According to RPBE//rev-vdW-DF2, SiH* on Ru(10-15) (supercell area of 1.35 nm²) (remark: at best metastable in rev-vdW-DF2) has a ΔE_f per adsorbate at 3.0 nm^-2 vs. SiH4(g) and H2(g), mean of -1.94 eV and a ΔE_f per adsorbate at 14.8 nm^-2 vs. SiH4(g) and H2(g), mean of -1.06 eV.